Calculated properties

OH-terminated amorphous HfO₂ (6.7 OH nm⁻²), Hf(NO3)4 adsorbed on a full inhibitor layer of (dimethylamino)trimethylsilane (bound by SiMe3(NMe2) + H* → SiC3H9* + C2H7N; 2.5 per nm²), less one molecule per cell,, 1.19 nm² periodic slab model by transition-state theory on r2SCAN+rVV10 (remark: not checked against measurements; one patch of a glass that a learned potential made; with estimated vibrations) -> Arrhenius activation energy of molecular desorption (250 °C) 2.21 eV, log10 of the prefactor of molecular desorption in s⁻¹ (250 °C) 21.5, log10 of the rate constant of molecular desorption in s⁻¹ (150 °C) -4.8, log10 of the rate constant of molecular desorption in s⁻¹ (250 °C) 0.2, log10 of the rate constant of molecular desorption in s⁻¹ (350 °C) 3.6